{"compound": "Na2Te5", "space_group": "C2/m, no. 12", "method": "HSE06 hybrid DFT", "average nearest-neighbor distance at the 10-coordinate Na site [Å]": 3.688}